{"compound": "rock-salt niobium carbide", "system": "(001) surface plane, 9.0-Å-thick slab", "method": "r²SCAN", "E_vac − EF [eV]": 3.55, "experiment": "NbC (Fm-3m): work function 4.02 eV (298 K)"}
{"compound": "manganese arsenide", "space_group": "No. 62", "system": "(100) surface plane, 5.4-Å-thick slab", "method": "GGA-PBEsol", "density of states within about 0.2 eV of the Fermi energy [states/eV per atom]": 0.698, "spin polarisation near the Fermi level [%]": -9.74, "largest on-site spin moment [Bohr magnetons]": 2.992}
{"compound": "Pt3Pd2", "space_group": "No. 12", "system": "(100) surface plane, 12.0-Å-thick slab", "method": "PET-OMAD-S (machine-learned potential)", "surface energy γ [J/m2]": 1.72}
{"compound": "InBr", "space_group": "Cmcm", "method": "DFT-LDA", "hole conductivity effective mass (directional harmonic mean) [m_0]": 0.213}